First-principles data

amorphous HfO2 with 6.7 OH/nm², reaction O-H* + Ru(EtCp)2 → O-Ru(EtCp)* + EtCpH (Ru(EtCp)2 = bis(ethylcyclopentadienyl)ruthenium) at a full inhibitor layer of (dimethylamino)trimethylsilane (bound by SiMe3(NMe2) + H* → SiC3H9* + C2H7N; 2.5 per nm²), less one molecule per cell,, 1.19 nm² cell, gas at 10 Pa / transition-state theory on r2SCAN+rVV10 (remark: not checked against measurements; from a constrained structure, not a true saddle; one patch of a glass that a learned potential made; with estimated vibrations) / log10 of the net rate per site in s⁻¹, ignoring competing reactions (150 °C): -18.4 / log10 of the net rate per site in s⁻¹, ignoring competing reactions (250 °C): -15.3 / log10 of the net rate per site in s⁻¹, ignoring competing reactions (350 °C): -13.1
non-crystalline Si3N4 with 4.3 surface NH2 and 4.3 surface NH per square nanometer, reaction [C5H8O2]H* + RuO4 → [C5H8O2]ORuO2(OH)* at a full inhibitor layer of pivalic acid (bound by tBuCOOH + NH2* → C5H9O2* + NH3; 3.4 per nm²), less one molecule per cell,, 1.16 nm² cell, gas at 10 Pa / transition-state theory on r2SCAN+rVV10 (remark: not checked against measurements; an unconfirmed saddle; its edge-sharing tetrahedra may be unusually reactive; one patch of a glass that a learned potential made; the slab has a lower form; with estimated vibrations) / log10 of the net rate per site in s⁻¹, ignoring competing reactions (150 °C): -5.6 / log10 of the net rate per site in s⁻¹, ignoring competing reactions (250 °C): -4.4 / log10 of the net rate per site in s⁻¹, ignoring competing reactions (350 °C): -3.7
amorphous Al2O3 with 7.2 OH per nm², reaction O-H* + Hf(NMe2)4 → O-Hf(NMe2)3* + HNMe2 (Hf(NMe2)4 = tetrakis(dimethylamido)hafnium) at a full inhibitor layer of aniline (bound by aniline + OH* → C6H6N* + H2O; 4.5 per nm²), less one molecule per cell,, 1.11 nm² cell, gas at 10 Pa / transition-state theory on ωB97M-V//r2SCAN+rVV10 (remark: not checked against measurements; from a constrained structure, not a true saddle; one patch of a glass that a learned potential made; the final products' energy is unknown; the slab has a lower form; with estimated vibrations) / log10 of the net rate per site in s⁻¹, ignoring competing reactions (150 °C): -44.7 / log10 of the net rate per site in s⁻¹, ignoring competing reactions (250 °C): -37.4 / log10 of the net rate per site in s⁻¹, ignoring competing reactions (350 °C): -32.4
bare Cu(111), reaction Ru(EtCp)2 → C14H17Ru* + H* (by C-H scission; Ru(EtCp)2 = bis(ethylcyclopentadienyl)ruthenium) at a full inhibitor layer of pyridine (bound by pyridine → C5H4N* + ½ H2; 4.7 per nm²), less one molecule per cell,, 1.48 nm² cell, gas at 10 Pa / transition-state theory on optB88-vdW//r2SCAN+rVV10 (remark: not checked against measurements; an unconfirmed saddle; assumes that the H is carried off; with estimated vibrations) / log10 of the net rate per site in s⁻¹, ignoring competing reactions (150 °C): -12.3 / log10 of the net rate per site in s⁻¹, ignoring competing reactions (250 °C): -10.1 / log10 of the net rate per site in s⁻¹, ignoring competing reactions (350 °C): -8.5
pristine (100) surface of TiN, reaction RuCp2 → C10H9Ru* + H* (by C-H scission, with the H going to the surface's N; RuCp2 = bis(cyclopentadienyl)ruthenium) at a full inhibitor layer of acetylacetone (enol) (bound by Hacac → C5H7O2* + ½ H2; 3.4 per nm²), 1.78 nm² cell, gas at 10 Pa / transition-state theory on rev-vdW-DF2//r2SCAN+rVV10 (remark: not checked against measurements; from a constrained structure, not a true saddle; the final products' energy is unknown; with estimated vibrations) / log10 of the net rate per site in s⁻¹, ignoring competing reactions (150 °C): -60.7 / log10 of the net rate per site in s⁻¹, ignoring competing reactions (250 °C): -49.0 / log10 of the net rate per site in s⁻¹, ignoring competing reactions (350 °C): -41.1
bare Mo(110), reaction GaMe3 → GaMe2* + Me* (GaMe3 = trimethylgallium) at a full inhibitor layer of aniline (bound by aniline → C6H6N* + ½ H2; 2.6 per nm²), 1.54 nm² cell, gas at 10 Pa / transition-state theory on r2SCAN+rVV10 (remark: not checked against measurements; an unconfirmed saddle; the inhibitors move aside, over an unknown barrier; the product can fall back, so it assumes a further step that takes 1 s; with estimated vibrations) / log10 of the net rate per site in s⁻¹, ignoring competing reactions (150 °C): -19.0 / log10 of the net rate per site in s⁻¹, ignoring competing reactions (250 °C): -17.9 / log10 of the net rate per site in s⁻¹, ignoring competing reactions (350 °C): -17.3
amorphous SiO2 with 4.1 OH/nm², reaction O-H* + MoO2Cl2 → O-MoO2Cl* + HCl at a full inhibitor layer of tris(dimethylamino)(methyl)silane (bound by SiMe(NMe2)3 + H* → SiC5H15N2* + C2H7N; 1.4 per nm²), less one molecule per cell,, 1.45 nm² cell, gas at 10 Pa / transition-state theory on optB88-vdW//r2SCAN+rVV10 (remark: not checked against measurements; one patch of a glass that a learned potential made; the slab has a lower form; with estimated vibrations) / log10 of the net rate per site in s⁻¹, ignoring competing reactions (250 °C): 0.8 / log10 of the net rate per site in s⁻¹, ignoring competing reactions (400 °C): 0.4 / log10 of the net rate per site in s⁻¹, ignoring competing reactions (550 °C): 0.2
clean W(110) surface, reaction [S]* + Ru(tmm)(CO)3 → [S]Ru(tmm)(CO)2* + CO (Ru(tmm)(CO)3 = tricarbonyl(trimethylenemethane)ruthenium) at a full inhibitor layer of butanethiol (bound by BuSH → C4H9* + S* + ½ H2; 2.7 per nm²), less one molecule per cell,, 1.48 nm² cell, gas at 10 Pa / transition-state theory on r2SCAN+rVV10 (remark: not checked against measurements; a lower path may exist; an upper limit; assumes that the by-product leaves freely; from a constrained structure, not a true saddle; other bonds change too; the final products' energy is unknown; the top may be a constrained point on the way into the layer; with estimated vibrations) / log10 of the net rate per site in s⁻¹, ignoring competing reactions (150 °C): -28.1 / log10 of the net rate per site in s⁻¹, ignoring competing reactions (250 °C): -20.1 / log10 of the net rate per site in s⁻¹, ignoring competing reactions (350 °C): -14.7
amorphous InGaZnO4 with 6.9 OH/nm², reaction HfCl4 → HfCl3* + Cl*, 1.16 nm² cell, gas at 10 Pa / transition-state theory on r2SCAN+rVV10 (remark: this method missed its lab check on sticking probabilities; a lower path may exist; an unconfirmed saddle; includes a rearrangement of the surface; one patch of a glass that a learned potential made; other bonds change too; the adsorbed molecule has a nearly broken bond; the product can fall back, so it assumes a further step that takes 1 s; the slab has a lower form; with estimated vibrations) / log10 of the net rate per site in s⁻¹, ignoring competing reactions (150 °C): -4.3 / log10 of the net rate per site in s⁻¹, ignoring competing reactions (250 °C): -1.1 / log10 of the net rate per site in s⁻¹, ignoring competing reactions (350 °C): 0.1 / log10 of the net rate per site in s⁻¹, ignoring competing reactions (450 °C): 0.2
clean Ru(0001) surface, reaction Ru(dmbd)(CO)3 → C9H9O3Ru* + H* (by C-H scission; Ru(dmbd)(CO)3 = tricarbonyl(2,3-dimethylbutadiene)ruthenium) at a full inhibitor layer of butanethiol (bound by BuSH → C4H9S* + ½ H2; 5.7 per nm²), 1.57 nm² cell, gas at 10 Pa / transition-state theory on optB88-vdW//r2SCAN+rVV10 (remark: not checked against measurements; a structure isn't fully relaxed; from a constrained structure, not a true saddle; the final products' energy is unknown; with estimated vibrations) / log10 of the net rate per site in s⁻¹, ignoring competing reactions (150 °C): -78.0 / log10 of the net rate per site in s⁻¹, ignoring competing reactions (250 °C): -63.7 / log10 of the net rate per site in s⁻¹, ignoring competing reactions (350 °C): -53.9
native copper oxide modeled as Cu2O(100) with 5.6 bridging OH nm⁻², reaction WCl5 → WCl4* + Cl* (with one of the surface's O pulled off it and onto the W, so that the unit has no bond to the surface), 1.43 nm² cell, gas at 10 Pa / transition-state theory on rev-vdW-DF2//r2SCAN+rVV10 (remark: this method missed its lab check on sticking probabilities; a lower path may exist; a lower, reacted state exists; an electron probably moves on adsorption; includes a rearrangement of the surface; other bonds change too; the product can fall back, so it assumes a further step that takes 1 s) / log10 of the net rate per site in s⁻¹, ignoring competing reactions (150 °C): 4.1 / log10 of the net rate per site in s⁻¹, ignoring competing reactions (250 °C): 3.9 / log10 of the net rate per site in s⁻¹, ignoring competing reactions (350 °C): 2.0 / log10 of the net rate per site in s⁻¹, ignoring competing reactions (450 °C): -0.1